DFT results

Within HSE06+D3, CuHg2GaSe4 (I-42m) is found to have a computed band gap of 0.62 eV.